First-principles data

CrGeOS in Cm by r2SCAN meta-GGA → Bader partial charge averaged over Cr sites 1.33 e, Bader partial charge averaged over Ge sites 0.95 e, Bader partial charge averaged over O sites -1.30 e, Bader partial charge averaged over S sites -0.98 e
TaNSe in R-3m by HSE06 hybrid DFT → theoretical lowest direct bandgap 0.76 eV, theoretical band gap including spin-orbit coupling 0.38 eV, theoretical smallest same-k valence-to-conduction gap with SOC 0.53 eV
Ag2Sn in C2/m by r2SCAN meta-GGA → g(EF) 0.30 per eV per atom
Dy3Tl5 in Cmcm by r2SCAN meta-GGA → CIELAB lightness L* 81, a* 1, b* 2, chroma in the CIE L*a*b* colour space 2
F5MgSb in P21/c, monoclinic by r2SCAN meta-GGA → energy offset between the first and second valence bands 0.00 eV
As3Ir4La2Ni in P-4m2, tetragonal by r2SCAN meta-GGA → La 5d contribution to N(EF) in states per eV per La atom 0.30, La 4f contribution to N(EF) in states per eV per La atom 0.060, Ni 3d contribution to N(EF) in states per eV per Ni atom 0.95, Ir 5d contribution to N(EF) in states per eV per Ir atom 0.31, As 4s contribution to N(EF) in states per eV per As atom 0.013, As 4p contribution to N(EF) in states per eV per As atom 0.14
Ga3Sc2Zn in P3m1, trigonal by r2SCAN meta-GGA → R at λ = 450 nm 51 %, R at λ = 550 nm 53 %, R at λ = 633 nm 57 %, R at λ = 650 nm 57 %
Au2PdSn in P4/mmm by r2SCAN meta-GGA → R at λ = 450 nm 46 %, R at λ = 550 nm 45 %, R at λ = 633 nm 55 %, R at λ = 650 nm 57 %
F8Sc2Zn in C2/m, monoclinic by r2SCAN meta-GGA → size of the Sc NMR quadrupolar coupling CQ 21.4 MHz, highest Sc NQR frequency 4.48 MHz
BiGa2Rh5Y2 in P4/mbm, tetragonal by r2SCAN meta-GGA → heat of formation -0.8 eV per atom
IrScY in C2/m, monoclinic by r2SCAN meta-GGA → R at λ = 450 nm 40 %, R at λ = 550 nm 40 %, R at λ = 633 nm 57 %, R at λ = 650 nm 58 %
C20H22Cl2CuN2O2 in P-1 by r2SCAN+rVV10 → EFG tensor eigenvalue Vzz for Cl 34.1 ×10²¹ V/m², ηQ(Cl) 0.08, size of the Cl NMR quadrupolar coupling CQ 67.4 MHz, highest Cl NQR frequency 33.7 MHz